Calculated properties

crystal & space group & case & functional & remark & result & expt. \\
\hline
Mg3RuPd2InGe2 & Amm2 & - & PET-MAD-S 1.6 (machine-learned potential) & - & heat of formation -0.45 eV/atom & - \\
MgIn2Se4 & Fd-3m & - & HSE03 & - & theoretical E_gap 1.72 eV & - \\
SnSeO & P31 & +1% biaxial strain in the (0001) plane, other dimensions held & r2SCAN & - & average nearest-neighbor distance 2.148 Å; shortest Sn nearest-neighbour distance 1.960 Å; maximum distance from Sn to its first-shell neighbors 1.977 Å & - \\
RuCuC5N6O & I4mm & - & HSE06 & - & theoretical E_gap 3.66 eV & - \\
2H-YCuO2 & P63/mmc & -3% biaxial strain in the (0001) plane & PET-OMat-S (machine-learned potential) & - & strain energy 17.93 meV atom⁻¹; average in-plane normal stress (+ tensile, − compressive) -6.429 GPa & - \\
Sc2AsTe & R-3m & +1% uniaxial strain along [11-20] & PBEsol & - & density of states within about 0.2 eV of the Fermi energy 0.461 states/eV per atom; mean Fermi velocity ⟨vF⟩ 4.739 10⁵ m/s; strain energy 0.745 meV atom⁻¹; uniaxial stress σ (positive in tension) 1.060 GPa & - \\
Sr3Cr2N8 & R-3m & - & PBEsol & - & net magnetization 0.41 Bohr magnetons per atom & - \\
V2FeNi3 & P4/mmm & - & LDA+SOC & - & theoretical E_gap 0.00 eV & - \\
C5H6N2O4 & P-1 & at 3 GPa & LC-ωPBE & - & theoretical E_gap 10.58 eV & - \\
SbSc3Se6 & P21/m & - & HSE06+D3(BJ) & - & theoretical E_gap 1.66 eV & - \\
YLiO2 & P63/mmc & - & SCAN & - & hole effective mass (harmonic mean over directions) 1.384 m0 & - \\
Ag2GeTe3 & Cmc21 & - & SevenNet-0 (machine-learned potential) & - & B0 36 GPa & - \\
Ru4IrCu3Al8 & Amm2 & - & r2SCAN & - & density ρ 7.901 g cm⁻³; average nearest-neighbor distance 2.539 Å; lattice constant a 3.019 Å; lattice parameter b 5.959 Å; unit-cell parameter c 23.43 Å; avg. NN distance at the Ir site (8 neighbors) 2.591 Å & - \\
BaHg2BiSb & P21/m & - & r2SCAN & - & average first-shell bond length around the Hg site 3.172 Å & - \\
C2H4Sb4 & Cc & at 1.5 GPa & LDA & - & theoretical E_gap 0.00 eV & - \\
La4Bi3Te & Cmmm & - & rVV10 & - & density of states within about 0.4 eV of the Fermi energy 0.381 states/eV per atom & - \\
CaNi2AlSi & I-4m2 & - & MACE-MPA-0 (machine-learned potential) & - & heat of formation -0.48 eV/atom & - \\
Sc3CoAg2 & P4/mmm & +1.5% biaxial strain in the (001) plane & PBEsol & doubtful & strain energy 2.911 meV atom⁻¹ & - \\
Ba2Pd3As3 & Immm & - & PBEsol & - & mean atomic volume 22.0 Å3/atom & - \\
Ag2Au3In & C2 & - & r2SCAN & - & mean atomic volume 18.1 Å3/atom & - \\
La4PtSe3 & Cmmm & +0.5% uniaxial strain along [010] & r2SCAN & - & density of states within about 0.2 eV of the Fermi energy 0.662 states/eV per atom; strain energy 0.217 meV atom⁻¹; uniaxial stress σ (positive in tension) 0.511 GPa & - \\
B7NSb6 & I-4m2 & - & PBEsol & - & mean atomic volume 16.1 Å3/atom & - \\
InAlWO6 & P-31c & - & PET-MAD-S 1.6 (machine-learned potential) & - & B0 181 GPa & - \\
RhCu2Al4 & C2/m & - & PBEsol & - & mean atomic volume 13.8 Å3/atom & - \\
HfS2I2 & P-1 & on the lattice of HfSe2I2 & HSE06+D3 & - & theoretical lowest direct bandgap 2.432 eV & - \\
Mg2CdZnS4 & P3m1 & -1.2% biaxial strain in the (0001) plane & GW (G0W0@r2SCAN) & - & theoretical lowest direct bandgap 3.297 eV & - \\
La2OsRhSi4 & Amm2 & +2% uniaxial strain along [100] & r2SCAN & - & density of states within about 0.2 eV of the Fermi energy 0.418 states/eV per atom; strain energy 4.312 meV atom⁻¹; uniaxial stress σ (positive in tension) 3.264 GPa & - \\
Ag2IrCl6 & R-3 & - & BEEF-vdW & - & heat of formation -0.59 eV/atom & - \\
Ru7Al3 & C2/m & - & PBEsol & without LO-TO splitting & maximum zone-center phonon frequency (no LO-TO splitting) 353 cm-1 & - \\
MoCu5 & P-62m & - & optB88-vdW & doubtful: it includes the strain energy of another functional's geometry & heat of formation 0.24 eV/atom & - \\
Hf4VCN4 & I4mm & - & HSE06 & - & largest local magnetic moment (spin contribution) 2.309 μ_B & - \\
LiNbO3-type lithium tantalate & - & - & PBEsol & doubtful & heat of formation -2.79 eV/atom & formation enthalpy -1419.2 kJ/mol, or -2.9418 eV/atom (hexagonal, 298 K) \\